{"compound": "BaCu6SeTe6", "space_group": "#3", "system": "Bi incorporated on the Te sublattice (site 2 of 4), x_Bi = 16.7%", "method": "r2SCAN", "computed HOMO-LUMO gap [eV]": 0.000}
{"compound": "BaSr8Ca4", "space_group": "I4/m", "system": "(100) surface, 7.4 Å film", "method": "r²SCAN+SOC", "remark": "doubtful: it includes the strain energy of another functional's geometry", "specific surface energy [J/m²]": 0.45}
{"compound": "Nb3SBr7", "space_group": "#156", "system": "nanosheet, layer number N = 1", "method": "r²SCAN+D3(BJ)", "remark": "doubtful", "conduction band minimum below the vacuum level [eV]": 5.14}
{"compound": "InGa3", "space_group": "#139", "method": "HSE06", "near-Fermi-level density of states (DOS, window half-width ≈ 0.2 eV) [states/eV per atom]": 0.331, "average Fermi velocity [10⁵ m/s]": 17.01}
{"compound": "ScTaGa", "space_group": "P4/nmm", "system": "(100) surface, 9.7 Å film", "method": "r²SCAN+D3(BJ)-ATM", "near-Fermi-level density of states (DOS, window half-width ≈ 0.2 eV) [states/eV per atom]": 0.823}
{"compound": "Ti6V2CN3", "space_group": "#8", "method": "HSE06", "formation energy from the elements [eV atom⁻¹]": -1.11}
{"compound": "Ba2SeH2", "space_group": "#139", "method": "PBEsol", "elastic stiffness c44 [GPa]": 15.21, "Hill-averaged Poisson ratio": 0.288, "longitudinal acoustic velocity (polycrystalline average) [km s⁻¹]": 3.532, "polycrystalline shear wave velocity [km s⁻¹]": 1.926, "elastic Debye temperature θD [K]": 223.8}
{"compound": "MoN (molybdenum mononitride)", "space_group": "#156", "system": "Nb incorporated on the Mo sublattice, on 1 of 18 sublattice sites", "method": "r2SCAN", "a-axis lattice constant [Å]": 2.867, "unit-cell parameter c [Å]": 2.842, "⟨dNN⟩ (dopant site, 6-fold coordination) [Å]": 2.184, "change in average atomic volume [%]": 0.408}
{"compound": "Yb5Ag3", "space_group": "#69", "system": "neutral missing Yb atom (site 3 of 3), in the ytterbium-rich limit, using a cell of 32 atoms", "method": "PET-OMat-S (machine-learned potential)", "remark": "doubtful: it relaxed to a cell whose proportions differ from the given one's by over 8%", "E_form [eV]": 1.62}
{"compound": "Ga2Al3As5", "space_group": "#8", "system": "(0 1 0) surface plane, film thickness 6.0 Å", "method": "r2SCAN", "computed band gap [eV]": 0.62}
{"compound": "C15 ZrCr2", "system": "neutral Zr-on-Cr antisite, in the chromium-rich limit, using a cell of 24 atoms", "method": "LAK", "remark": "doubtful: it includes the strain energy of another functional's geometry", "E_form [eV]": 0.34}
{"compound": "Ag5Cu", "space_group": "P-3m1", "method": "LDA (VWN)", "near-Fermi-level density of states (DOS, window half-width ≈ 0.2 eV) [states/eV per atom]": 0.275}
{"compound": "U2RhC2", "space_group": "#139", "method": "PBEsol", "atomic volume [Å³/atom]": 14.4}
{"compound": "Si2N2O (disilicon dinitride oxide)", "space_group": "#36", "system": "Cu incorporated on the Si sublattice, on 1 of 16 sublattice sites", "method": "WC", "total magnetization of the cell [μB]": 3, "largest local spin magnetic moment μ_spin [μB]": 0.840}
{"compound": "Pt2AuZn6", "space_group": "#12", "method": "PBEsol", "K0 [GPa]": 149}
{"compound": "Cs3Bi3S3Te2Se", "space_group": "#8", "method": "HSE06", "effective mass of electrons [m₀]": 0.21}
{"compound": "YScAuAg", "space_group": "F-43m", "system": "neutral Sc-on-Au antisite, 32-atom cell", "method": "PBEsol", "near-Fermi-level density of states (DOS, window half-width ≈ 0.4 eV) [states/eV per atom]": 1.015}
{"compound": "AgZnAsO4", "space_group": "#82", "system": "(1 0 0) surface plane, film thickness 7.5 Å", "method": "r2SCAN", "valence band maximum below the vacuum level [eV]": 6.83}
{"compound": "SnAsTe3", "system": "P incorporated on the As sublattice in a sheet, on 1 of 7 sublattice sites", "method": "PBEsol", "near-Fermi-level density of states (DOS, window half-width ≈ 0.4 eV) [states/eV per atom]": 0.434}
{"compound": "Hg3Zn3S4Se2", "space_group": "#25", "system": "Cu incorporated on the Zn sublattice (site 3 of 3), on 1 of 6 sublattice sites", "method": "r2SCAN", "a-axis lattice constant [Å]": 3.983, "b-axis length [Å]": 4.015, "unit-cell parameter c [Å]": 17.53, "⟨dNN⟩ (dopant site, 4-fold coordination) [Å]": 2.306, "change in average atomic volume [%]": -1.122}
{"compound": "MgIr2Sn2", "space_group": "#164", "method": "r2SCAN", "a-axis lattice constant [Å]": 4.472, "unit-cell parameter c [Å]": 5.428, "volumetric mass density [g/cm^3]": 11.41, "avg. NN distance rNN [Å]": 2.688, "minimum nearest-neighbour distance [Å]": 2.673}
{"compound": "Ti3Cu", "space_group": "#221", "system": "vanadium incorporated on the Ti sublattice, on 1 of 24 sublattice sites", "method": "PET-OMat-S (machine-learned potential)", "ΔE_sub [eV]": 0.16}
{"compound": "Ta5Cr", "space_group": "#65", "system": "neutral missing Ta atom (site 1 of 3), simulation box of 24 atoms", "method": "r2SCAN", "near-Fermi-level density of states (DOS, window half-width ≈ 0.4 eV) [states/eV per atom]": 1.167}
{"compound": "WMo3Se4Te4", "space_group": "#25", "system": "neutral W-on-Se antisite (next to 2 Mo and 1 W), 24-atom supercell, referenced to the pure elements", "method": "r²SCAN+rVV10", "E_form [eV]": 5.80}
{"compound": "Ti4Cu2Al3Pt", "space_group": "#38", "method": "PBEsol", "atomic volume [Å³/atom]": 14.6}
{"compound": "Hf4CN3", "space_group": "#123", "system": "(1 1 0) surface plane, film thickness 6.8 Å", "method": "HSE06", "remark": "doubtful", "electron work function [eV]": 2.27}
{"compound": "MgIn4Ga4", "space_group": "#139", "system": "neutral interstitial He, 27-atom supercell, referenced to the pure elements", "method": "PET-OMat-S (machine-learned potential)", "remark": "doubtful: it relaxed to a cell whose proportions differ from the given one's by over 8%", "E_form [eV]": 1.76}
{"compound": "Ba2Ag4SnGe3", "space_group": "Amm2", "method": "r2SCAN", "mean Ge–neighbor distance (5 nearest neighbors) [Å]": 2.684}
{"compound": "Na2CuF4", "space_group": "P21/c", "system": "(010) surface, 9.2 Å film", "method": "PBEsol", "largest local spin magnetic moment μ_spin [μB]": 0.703}
{"compound": "U2W", "space_group": "#139", "system": "(1 0 0) surface plane, film thickness 5.1 Å", "method": "PBEsol", "near-Fermi-level density of states (DOS, window half-width ≈ 0.2 eV) [states/eV per atom]": 2.972}
{"compound": "CaLa2Ni2", "space_group": "Cmmm", "method": "HSE06", "remark": "doubtful: it includes the strain energy of another functional's geometry", "formation energy from the elements [eV atom⁻¹]": -0.24}
{"compound": "Na4C4PN3", "space_group": "#42", "method": "PBEsol", "remark": "doubtful", "hole effective mass mh* harmonically averaged over directions [m₀]": 3.365}